DFT results

## cluster of 4 Ru atoms on the bare monoclinic WO3(001) surface, adsorption only, no surface reaction
PBEsol results
remark: the same calculation in r2SCAN+rVV10 missed its lab check; the flat form isn't level
ΔE(upright or heaped − flat-lying): 1.29 eV

## supported Mn_6 cluster on the θ-TaN(0001) surface with a complete NH layer in the next N positions, adsorption only, no surface reaction
PBEsol results
remark: the same calculation in r2SCAN+rVV10 missed its lab check; a larger cell may hold a lower, longer shape; rests on an intact structure that is metastable against reacting with the surface; its magnetic state differs between methods; an idealized termination
ΔE(upright or heaped − flat-lying): -3.77 eV

## adsorbed iron cluster of 6 atoms on clean RuAl(110), adsorption only, no surface reaction
PBEsol results
remark: the same calculation in r2SCAN+rVV10 missed its lab check; its magnetic state differs between methods
ΔE(upright or heaped − flat-lying): 0.78 eV

## 1T-SnS2-monolayer-supported Sb5 cluster, adsorption only, no surface reaction
rev-vdW-DF2 results
remark: the same calculation in r2SCAN+rVV10 missed its lab check
ΔE(upright or heaped − flat-lying): -1.39 eV

## adsorbed zinc cluster of 5 atoms on clean TiC(100), adsorption only, no surface reaction
PBEsol results
remark: the same calculation in r2SCAN+rVV10 missed its lab check
ΔE(upright or heaped − flat-lying): -0.09 eV

## Sb_6 on clean β-Si3N4(0001), adsorption only, no surface reaction
HSE06+D3(BJ)//r2SCAN+rVV10 results
remark: the same calculation in r2SCAN+rVV10 missed its lab check; a larger cell may hold a lower, longer shape; the surface is metastable, as it has a lower form; the flat form isn't level
ΔE(upright or heaped − flat-lying): 0.13 eV

## Bi_4 on clean Ge(100)-p(2×2) with buckled dimers, adsorption only, no surface reaction
PBEsol results
remark: the same calculation in r2SCAN+rVV10 missed its lab check
ΔE(upright or heaped − flat-lying): 0.30 eV